Computed values

ωB97M-V/SMD//B3LYP-D4 run on aqueous reaction in which HF breaks the Ge-Ge bond of the Ge model cluster GeH2(OH)-GeH3, with 3 extra explicit water molecules and 1 M etchant, via a direct route with no adduct, other than the lowest route identified (remark: this method missed its lab check; ωB97M-V's barriers for Ge and SiGe are far above those from measured etch rates) finished: Gibbs free energy barrier at 25 °C (largest rise from the reactants or any preceding minimum) = 140.9 kJ mol⁻¹